Simulation summary

## hydrogen-free diamond(100) (2×1) symmetric-dimer surface, C atom (in C4H12NSi; bonded to 3 H and N; one of 2 alike) of reacted SiMe3(NMe2) (split into C4H12NSi (on C) and CH3 (on C)), surface concentration Γ = 0.99 nm⁻²
r2SCAN ΔSCF on r2SCAN+rVV10 geometries results
remark: its lab check passed, but had no case like this; other products may be lower
C 1s core ionization energy (relative to the vacuum level of the surface with no adsorbate, calibrated using one experimental peak): 291.01 eV
C 1s CLS relative to the substrate component: 0.06 eV
C 1s XPS shift due to initial-state effects, measured from the substrate's own peak: -0.94 eV
final-state component of the C 1s CLS (referenced to the substrate line): 1.00 eV

## clean Ru(0001), C atom (bonded to 3 H and Si; one of 2 alike) of intact adsorbed SiMe2Cl2, surface concentration Γ = 0.99 nm⁻²
RPBE ΔSCF on r2SCAN+rVV10 geometries results
remark: its lab check passed, but had no case like this; at best metastable, as a reacted form is lower; the hole is probably overscreened in this small cell
C 1s binding energy (referenced to the Fermi level, calibrated to one measured line): 284.74 eV

## clean W(110), C atom (bonded to 3 H and N; one of 6 alike) of intact adsorbed SiH(NMe2)3, surface concentration Γ = 0.88 nm⁻²
RPBE ΔSCF on r2SCAN+rVV10 geometries results
remark: its lab check passed, but had no case like this; at best metastable, as a reacted form is lower
C 1s binding energy (referenced to the Fermi level, calibrated to one measured line): 285.61 eV

## (0001)-oriented α-Al₂O₃ with its surface hydroxylated to 15.3 bridging OH per nm², C atom (in C4H10AlO4; bonded to 3 H and O) of the adsorbed product of the step O-AlMe(OiPr)* + O3 → O-Al(OiPr)(OOOMe)* (earlier: AlMe2(OiPr) monomer binds at O-H and loses Me as CH4), surface concentration Γ = 0.73 nm⁻²
r2SCAN ΔSCF on r2SCAN+rVV10 geometries results
remark: its lab check passed, but had no case like this; the product may have lower forms
C 1s core ionization energy (relative to the vacuum level of the surface with no adsorbate, calibrated using one experimental peak): 290.96 eV

## hydroxylated monoclinic HfO2(-111), with 2.3 terminal OH and 2.3 bridging OH per nm², C atom (bonded to 3 H and C; one of 8 alike) of intact adsorbed Ti(OiPr)4, coverage 0.57 per nm²
r2SCAN ΔSCF on r2SCAN+rVV10 geometries results
remark: its lab check passed, but had no case like this
C 1s core ionization energy (relative to the vacuum level of the surface with no adsorbate, calibrated using one experimental peak): 289.71 eV

## fluorinated anatase TiO₂(101) slab with F densities of 5.2 nm⁻² (terminal) and 5.2 nm⁻² (bridging), C atom (bonded to 2 O and C) of intact adsorbed acetic acid, surface concentration Γ = 0.86 nm⁻²
PBEsol ΔSCF on r2SCAN+rVV10 geometries results
remark: its lab check passed, but had no case like this; less sure, as electrons probably drifted into a level that the hole pulls down
C 1s core ionization energy (relative to the vacuum level of the surface with no adsorbate, calibrated using one experimental peak): 295.67 eV

## hydroxylated wurtzite ZnO(0001), with 5.6 bridging OH per nm², C atom (in C4H12GaN2; bonded to 3 H and N; C-N 1.44 Å; one of 2 alike) of the adsorbed product of the step O-H* + Ga(NMe2)3 → O-Ga(NMe2)2* + HNMe2, coverage 0.92 per nm²
r2SCAN ΔSCF on r2SCAN+rVV10 geometries results
remark: its lab check passed, but had no case like this; the slab has an unscreened polarization field; the slab's own field lowers the top's lines by roughly 0.2 eV against the substrate's; the product may have lower forms
C 1s core ionization energy (relative to the vacuum level of the surface with no adsorbate, calibrated using one experimental peak): 288.48 eV

## α-cristobalite SiO₂(101) slab with single (Q3) silanols at a coverage of 4.9 nm⁻², C atom (in a molecule with no bond to the surface; bonded to H, 2 C and Zr; one of 5 alike) of intact adsorbed ZrCp(NMe2)3, surface concentration Γ = 0.61 nm⁻²
r2SCAN ΔSCF on r2SCAN+rVV10 geometries results
remark: its lab check passed, but had no case like this; at best metastable, as a reacted form is lower
C 1s core ionization energy (relative to the vacuum level of the surface with no adsorbate, calibrated using one experimental peak): 290.26 eV

## fluorinated bixbyite Y2O3(111), with 3.1 bridging F per nm², C atom (in C3H9Si; bonded to 3 H and Si; C-Si 1.85 Å) of reacted SiMe3Cl (split into C3H9Si (on O) and Cl (on Y)), coverage 0.52 per nm²
r2SCAN ΔSCF on r2SCAN+rVV10 geometries results
remark: its lab check passed, but had no case like this; other products may be lower
C 1s core ionization energy (relative to the vacuum level of the surface with no adsorbate, calibrated using one experimental peak): 288.97 eV

## clean C54-TiSi₂(001), C atom (in CF; bonded to F, and to 2 Si and 2 Ti of the surface) of reacted CF2 (split into CF (on Si and Ti) and F (on Ti)), surface concentration Γ = 0.64 nm⁻²
r2SCAN ΔSCF on r2SCAN+rVV10 geometries results
remark: its lab check passed, but had no case like this; the thin slab distorts; the surface is metastable, as it has a lower form; other products may be lower
C 1s binding energy (referenced to the Fermi level, calibrated to one measured line): 284.72 eV

## bare GaAs(110), C atom (bonded to 3 H and Si; one of 6 alike) of intact adsorbed SiMe3(NHSiMe3), coverage 0.74 per nm²
HSE06 ΔSCF on r2SCAN+rVV10 geometries results
remark: its lab check passed, but had no case like this
C 1s core ionization energy (relative to the vacuum level of the surface with no adsorbate, calibrated using one experimental peak): 289.65 eV

## monoclinic-phase HfO₂(001) capacitor with Ti₃AlC(001) electrodes, C atom (bonded to 1 Si at 1.99 Å and 5 Ti at 2.01 to 2.10 Å; bonded to the added Si; 2.0 Å into the electrode from the electrode's outer plane) at Si on Ti's site (in the electrode's outer plane) in a stack
LAK ΔSCF on r2SCAN geometries results
remark: atoms' shifts narrowly missed their lab check; one small model of the interface; atoms move off their sites; the stack's own moments are left out
C 1s BE (vs. EF, calibrated to one measured line): 282.35 eV
C 1s core-level shift relative to the mean binding energy inside the defect-free electrode: 0.34 eV

## distorted, bare (100) slab of cubic TaN, C atom (bonded to N and 2 C; one of 2 alike) of intact adsorbed benzotriazole, surface concentration Γ = 0.65 nm⁻²
PBEsol ΔSCF on r2SCAN+rVV10 geometries results
remark: its lab check passed, but had no case like this; the thin slab distorts; the surface is metastable, as it has a lower form; the slab is probably too thin, so it may be 0.4 eV off
C 1s binding energy (referenced to the Fermi level, calibrated to one measured line): 285.82 eV

## amorphous InGaZnO₄ with 6.9 OH groups/nm², C atom (in a molecule with no bond to the surface; bonded to O and Co; one of 2 alike) of intact adsorbed CoCp(CO)2, surface concentration Γ = 0.86 nm⁻²
PBEsol ΔSCF on r2SCAN+rVV10 geometries results
remark: its lab check passed, but had no case like this; one small patch, and a learned potential made the glass; the surface is metastable, as it has a lower form; less sure, as electrons probably drifted into a level that the hole pulls down
C 1s core ionization energy (relative to the vacuum level of the surface with no adsorbate, calibrated using one experimental peak): 292.42 eV

## β-Si3N4(0001) with 6.0 NH2 and 6.0 NH per nm², C atom (in C6H18N3Zr; bonded to 3 H and N; one of 2 alike) of the adsorbed product of the step N-Zr(NEtMe)3* + NH3 → N-Zr(NH2)(NEtMe)2* + HNEtMe (earlier: Zr(NEtMe)4 binds at N-H and loses NEtMe as HNEtMe), coverage 0.67 per nm²
r2SCAN ΔSCF on r2SCAN+rVV10 geometries results
remark: its lab check passed, but had no case like this; the product may have lower forms
C 1s core ionization energy (relative to the vacuum level of the surface with no adsorbate, calibrated using one experimental peak): 289.24 eV

## hydroxylated monoclinic ZrO₂ (1̄11) facet with 4.5 μ-OH groups per nm², C atom (bonded to 3 H and C) of intact adsorbed EtI, surface concentration Γ = 0.75 nm⁻²
HSE06 ΔSCF on r2SCAN+rVV10 geometries results
remark: its lab check passed, but had no case like this
C 1s core ionization energy (relative to the vacuum level of the surface with no adsorbate, calibrated using one experimental peak): 290.30 eV

## clean (100)-oriented TiN surface, C atom (in C4H10O3P; bonded to 2 H, C and P) of reacted BuPO3H2 (split into C4H10O3P (on Ti) and H (on Ti)), surface concentration Γ = 0.56 nm⁻²
r2SCAN ΔSCF on r2SCAN+rVV10 geometries results
remark: its lab check passed, but had no case like this; other products may be lower; the hole is probably overscreened in this small cell; a charge-transfer final state, so the main line may lie higher
C 1s binding energy (referenced to the Fermi level, calibrated to one measured line): 285.98 eV

## clean Pt(111), C atom (bonded to 3 H and N; one of 2 alike) of intact adsorbed SiMe3(NMe2), surface concentration Γ = 0.94 nm⁻²
RPBE ΔSCF on r2SCAN+rVV10 geometries results
remark: its lab check passed, but had no case like this
C 1s binding energy (referenced to the Fermi level, calibrated to one measured line): 284.97 eV

## AlN(10-10), with one OH on each top Al and one H on each top N, C atom (bonded to 3 H and Ga; one of 3 alike) of intact adsorbed GaMe3, coverage 1.08 per nm²
r2SCAN ΔSCF on r2SCAN+rVV10 geometries results
remark: its lab check passed, but had no case like this; the surface is metastable, as it has a lower form
C 1s core ionization energy (relative to the vacuum level of the surface with no adsorbate, calibrated using one experimental peak): 287.91 eV

## bare Pd(111), C atom (in C2H5; bonded to 3 H and C) of the adsorbed product of the step ZnEt2 → ZnEt* + Et*, coverage 0.95 per nm²
RPBE ΔSCF on r2SCAN+rVV10 geometries results
remark: its lab check passed, but had no case like this; the product may have lower forms
C 1s binding energy (referenced to the Fermi level, calibrated to one measured line): 283.85 eV

## OH/H-terminated Si(100)-(2×1) (one of each per dimer, all OH on the same side of the dimer row), C atom (in C2H6Ga; bonded to 3 H and Ga; one of 2 alike) of the adsorbed product of the step O-H* + GaMe3 → O-GaMe2* + CH4, surface concentration Γ = 0.85 nm⁻²
HSE06 ΔSCF on r2SCAN+rVV10 geometries results
remark: its lab check passed, but had no case like this; the surface is metastable, as it has a lower form; the product may have lower forms
C 1s core ionization energy (relative to the vacuum level of the surface with no adsorbate, calibrated using one experimental peak): 288.36 eV

## clean (110) face of SnO₂ in the rutile structure, C atom (in C5HF6O2; bonded to 3 F and C; one of 2 alike) of reacted hexafluoroacetylacetone (enol) (split into C5HF6O2 (on Sn) and H (on O)), surface concentration Γ = 0.78 nm⁻²
HSE06 ΔSCF on r2SCAN+rVV10 geometries results
remark: its lab check passed, but had no case like this; other products may be lower
C 1s core ionization energy (relative to the vacuum level of the surface with no adsorbate, calibrated using one experimental peak): 298.37 eV

## clean (100)-oriented MgO surface, C atom (in CH3; bonded to 3 H, and to Mg of the surface) of the adsorbed product of the step AlMe3 → AlMe2* + Me*, surface concentration Γ = 0.71 nm⁻²
r2SCAN ΔSCF on r2SCAN+rVV10 geometries results
remark: its lab check passed, but had no case like this; the product may have lower forms
C 1s core ionization energy (relative to the vacuum level of the surface with no adsorbate, calibrated using one experimental peak): 285.85 eV

## clean Cu(111), C atom (bonded to 4 C) of intact adsorbed dicobalt hexacarbonyl tert-butylacetylene, surface concentration Γ = 0.67 nm⁻²
r2SCAN ΔSCF on r2SCAN+rVV10 geometries results
remark: its lab check passed, but had no case like this; partly dissociated, with a bond stretched by over 18%
C 1s binding energy (referenced to the Fermi level, calibrated to one measured line): 284.63 eV